Computed values

HSE06 run on V_As defect in the interface region of HfO2 on GaAs(110), depth 0.9 Å into GaAs from interface 1 (top GaAs(110)/HfO2 interface), bonded to 3 Ga and 1 Hf (remark: one site in one model; a metastable level; includes a wider rearrangement of the stack; not converged with the cell's size; this method missed its lab check; includes rebonding) finished: defect transition level above the valence band of GaAs for charge 0 → -1, without lattice relaxation after the transition = 1.33 eV, relaxation energy after the vertical transition from charge 0 to -1 = 0.81 eV, defect transition level above the valence band of GaAs for charge -1 → 0, without lattice relaxation after the transition = -0.33 eV, relaxation energy after the vertical transition from charge -1 to 0 = 0.84 eV, mass-weighted displacement ΔQ between charge states 0 and -1 = 17.1 amu^½ Å
HSE06 on r²SCAN geometries run on MgZnO2 (Pmc21) with 12.5% of the Zn sites occupied by Al (2.6×10²¹ cm⁻³), non-SOC calculation, ordered alloy host at its undoped r2SCAN lattice constants, periodic neutral impurity array (remark: this method missed its lab check) finished: a-axis optical mass m*_opt (undoped host, rigid bands, same electron concentration) = 0.567 m_0, optical effective mass along b of the undoped host in the rigid-band approximation at the same electron concentration = 0.584 m_0, optical effective mass along the c axis (undoped host, rigid bands, same electron concentration) = 0.574 m_0
DLPNO-CCSD(T)/CBS//B3LYP-D4 plus ωB97M-V/SMD solvation with no outer waters run on the aqueous equilibrium [Ge(C2H4NO2)(OH)4]⁻ + C2H5NO2 ⇌ [Ge(C2H4NO2)2(OH)3]⁻ + H2O, ligand, in any protonation state: glycinate (remark: not checked against measurements, and ωB97M-V/SMD's mean absolute error on binding constants is 9.3 log units) finished: log10(Keq) at T = 25 °C = 0.4
HSE06 ΔSCF on r²SCAN+rVV10 geometries run on bare Ge(100), with buckled dimers (p(2×2)), F atom (in F4W; bonded to W; F-W 1.93 Å; one of 2 alike) of the adsorbed product of the step WF5* → WF4* + F* (earlier: WF6 dissociates at its bond to F), coverage 0.78 per nm² (remark: its lab check passed, but had no case like this; the product may have lower forms; less sure, as electrons probably drifted into a level that the hole pulls down) finished: F 1s binding energy (referenced to the vacuum level of the adsorbate-free surface, calibrated to one measured line) = 688.49 eV
DD-r²SCAN run on hexagonal GaN, Ca-P pair (Ca_Ga–P_N), global-minimum configuration found for each charge state (remark: the pair may not be bound; not checked against measurements) finished: (−/0) thermodynamic transition level above the valence band edge = 1.35 eV, rate of change with pressure of ET − EV for the (0/-1) level = 0 meV/GPa, pressure coefficient of the energy separation from the (0/-1) level up to the CBM = 37 meV/GPa
optB88-vdW on rev-vdW-DF2 geometries run on uncoated rutile-phase GeO2(110), ordered monolayer of the amine C10H6F17N (R-NH2 → RNH2*, R = 1H,1H,2H,2H-perfluorodecyl) (remark: this kind of calculation missed its lab check; sensitive to the slab's thickness) finished: grafting density σ with minimum energy per molecule (σ = 2.24, 2.8 or 3.74) = 2.80 molecules/nm²
transition-state theory with Eckart tunneling on PW6B95-D3(BJ)//ωB97X-D3(BJ) (ωB97X-V for some structures) run on gas-phase ligand exchange Ru(acac)2(CO)2 + BH3 → RuH(acac)(CO)2 + BH2OC(CH3)(CHC(CH3)(O)), acac: acetylacetonate (remark: not checked against measurements; overstated, as the saddle lies below the reactants) finished: log10 rate constant (cm3 molecule-1 s-1, 100 °C, high-P limit) = -10.5, log10 rate constant (cm3 molecule-1 s-1, 200 °C, high-P limit) = -11.1, log10 rate constant (cm3 molecule-1 s-1, 300 °C, high-P limit) = -11.5, log10 rate constant (cm3 molecule-1 s-1, 400 °C, high-P limit) = -11.8
r2SCAN run on zinc-blende AsGa, Be-S pair (Be_Ga–S_As), charge 0, C3v symmetry, local vibrational mode: the 2nd highest of 2 finished: ω_harm = 363 cm⁻¹, harmonic vibrational frequency (64-site supercell, single k-point) = 351 cm⁻¹
r²SCAN + T-matrix and Boltzmann transport run on zinc-blende Ge0.5Si0.5, O at the Ge position (O_Ge), ordered supercell, q = -1, 1 unpaired electron, off-site O (interstitial–vacancy-like), no phonon–carrier scattering, 1×10²⁰ cm⁻³ (remark: this method missed its lab check on dopants that give free carriers; leaves out scattering by the defect's spin or reorientation; the real, disordered material conducts heat much less well) finished: mean defect scattering rate of 0.5 THz phonons = 0.074 ns⁻¹, mean defect scattering rate of 1 THz phonons = 1.3 ns⁻¹, mean defect scattering rate of 1.5 THz phonons = 10 ns⁻¹, mean defect scattering rate of 2 THz phonons = 72 ns⁻¹, mean defect scattering rate of 3 THz phonons = 100 ns⁻¹, mean defect scattering rate of 4 THz phonons = 110 ns⁻¹
r2SCAN run on non-crystalline In-Zn oxide of metal composition In:Zn = 1:2, O atom (bonded to 1 In and 3 Zn; 3.37 Å from the defect) at an O vacancy holding two H (charge +2; as one H on metal and a hydroxyl; the missing O was bonded to 2 In and 2 Zn; nearest metals In at 2.1 Å, Zn at 2.1 Å, Zn at 2.4 Å, In at 2.8 Å and Zn at 3.0 Å) (remark: not checked against measurements; a learned potential made the glass; without the cell's charged background, about 0.2 eV higher per unit of positive charge; with the core hole its sign may differ) finished: initial-state O 1s core-level binding energy shift relative to the O average in the defect-free film = 0.02 eV, change in the atom's initial-state O 1s binding energy on introducing the defect = 0.26 eV
PBEsol run on Q³ α-cristobalite SiO2(101) surface (4.9 SiOH nm⁻²), band of the symmetric C-H stretch of CH3 bonded to O (2 modes per cell) at the reacting site after the step O-Hf(OMe)3* → O-HfH(OMe)2* + H2C=O (earlier: Hf(OMe)4 monomer binds at O-H and loses OMe as MeOH), lateral cell size 1.6 nm² (remark: another conformer than in r2SCAN+rVV10; the product may have lower forms) finished: d_avg of the bonds involved in the stretching mode = 1.105 Å
rev-vdW-DF2//r²SCAN+rVV10 run on CO2 adsorbed on hydroxylated β-Ga2O3(010) with 5.8 terminal OH and 5.8 bridging OH per nm², molecularly adsorbed at 0.73 per nm² (remark: not checked against measurements) finished: adsorption energy (negative if bound) = -0.28 eV
ωB97M-V/C-PCM//B3LYP-D4 run on acetic acid-induced Ga–O scission in Ga(OH)2(H2O)-OGa(OH)2(H2O) (a cluster mimicking Ga2O3) in aqueous medium, 1 M etchant, 3 more waters treated explicitly, bond from the metal to the incoming group forms first (remark: this method missed its lab check; the metal has fewer neighbors than in many solids, so may react far more easily than its film; the metal may hold too few waters; ωB97M-V's barriers on metals are below measured ones; forms with a further bridge, which can be much lower, were left out) finished: Δ‡G at 25 °C (greatest increase from the reactants or any preceding local minimum) = 58.0 kJ mol⁻¹, log10 of the Eyring rate constant per bond (s⁻¹) at 25 °C and 1 M etchant = 2.6
PBE0-D3(BJ)//ωB97X-D3(BJ) run on the reactant complex of the gas-phase abstraction Ni(EtCp)2 + CH3 → Ni(cyclo[C(CHCH3)CHCHCHCH])(EtCp) + CH4, doublet (remark: not checked against measurements) finished: enthalpy minus the summed enthalpies of the isolated reactants, all at 298 K = -21.8 kJ mol⁻¹
r2SCAN run on non-crystalline In-Ga oxide of metal composition In:Ga = 1:5, O atom (bonded to 3 Ga; 2.73 Å from the defect) at an O vacancy (charge 0; the missing O was bonded to 3 Ga; nearest metals Ga at 1.5 Å, Ga at 1.6 Å, Ga at 2.1 Å, Ga at 3.3 Å and Ga at 3.4 Å) (remark: not checked against measurements; a learned potential made the glass; with the core hole its sign may differ) finished: initial-state O 1s core-level binding energy shift relative to the O average in the defect-free film = 0.25 eV, change in the atom's initial-state O 1s binding energy on introducing the defect = -0.30 eV
TASK on r²SCAN geometries run on Se-substituted In2O3 (Ia-3, 2.08% of O atoms replaced, dopant density 9.5×10²⁰ cm⁻³), periodic charge-neutral doping, pristine r2SCAN lattice constants, SOC not included (remark: not checked against measurements) finished: doping-induced shift of the lowest VBM-derived level = -0.066 eV, lowest-sublevel spectral weight of the split valence band edge Ev = 25 %, shift caused by doping in the second lowest of the levels split from the top of the valence band = 0.008 eV, spectral weight carried by the second-lowest component of the split valence band maximum = 60 %